Computed values

LDA (VWN) gives ZrSeS (P3m1) a theoretical smallest valence-to-conduction band gap at the same k-point of 1.128 eV.